* amorphous Al₂O₃ film on amorphous InGa₃Zn₂O₈, O atom (bonded to 1 H at 0.99 Å, 1 Ga at 1.96 Å and 1 Zn at 2.21 Å; bonded to the added H; 4.0 Å into the amorphous InGa3Zn2O8 from the interface) at W on Ga's site with added H (charge +3; spin moment 1 μB; 2.7 Å into the amorphous InGa3Zn2O8 from the interface) in a stack: HSE06 ΔSCF (remark: atoms' shifts narrowly missed their lab check; one small model of the interface; the mean of any spin-split line; includes a wider rearrangement of the stack; a lower structure may be missing) O 1s BE shift (reference: mean peak position inside the amorphous InGa₃Zn₂O₈, defect absent) 1.78 eV
* clean ruthenium (0001) surface, reaction AlMe3 → AlMe2* + Me* (AlMe3 = trimethylaluminium) at a full inhibitor layer of butanethiol (bound by BuSH → C4H9S* + ½ H2; 5.7 per nm²), less one molecule per cell,, 1.57 nm² of surface per supercell: r²SCAN+rVV10 TS bond length of the reacting Al–C pair 2.54 Å, TS bond length of the reacting Al–Ru pair 2.45 Å, TS bond length of the reacting C–Ru pair 2.19 Å